Q: What does r2SCAN+rVV10 give for the zinc-blende phase of Al₀.₆₇Sc₀.₃₃N in which silicon substitutes for 2.08% of the cations and carbon for 2.08% of the anions (fully relaxed, single Al₃₁Sc₁₆SiCN₄₇ SQS)?
A: The volume per cation is 23.25 Å³.